Crystal  Space group  Case  Theory  Remark  Result
MgY2Rh4P3  C222  -  rev-vdW-DF2  -  DOS within ~0.4 eV of EF 0.447 states/eV per atom
Zr4Co7Ge3Si3  R3m, no. 160  neutral vacancy on the Co sublattice (V_{Co}) (6-fold site), periodic cell with 34 atoms  r2SCAN meta-GGA  doubtful: the average over energy may be far from the value at the Fermi level itself, and can even change the other way  DOS within ~0.4 eV of EF 0.469 states/eV per atom
ScAl4N5  I-4m2  neutral Al vacancy (site 1 of 2), 50-atom cell, from the pure elements  DFT (PBEsol)  -  energy of formation 9.28 eV
AgZn2GaS4  I-42m, no. 121  -  r2SCAN meta-GGA  -  volume per atom 20.5 A^3/atom
(110)-oriented Co4Pt surface  I4/m, no. 87  12.0 Å thin film  r2SCAN meta-GGA  -  net spin moment 1.61 μ_B/atom
ordered MgGe0.5Si0.5O3  P2_1/c, no. 14  -  HISS  -  computed Eg (direct) 7.478 eV
(010)-oriented Y2NiGe6 surface  Amm2, no. 38  7.9 Å thin film  DFT-LDA  doubtful  DOS within ~0.2 eV of EF 0.425 states/eV per atom
WCr2PtN  P4/mmm, no. 123  neutral vacancy on the Cr sublattice (V_{Cr}), periodic cell with 40 atoms  HSE06 hybrid DFT  doubtful  net spin magnetic moment per cell 0.137 Bohr magnetons